NaNbCl₆, nanosheet, biaxially strained in plane by -1.5% / DFT-PBE / ionisation energy 7.7 eV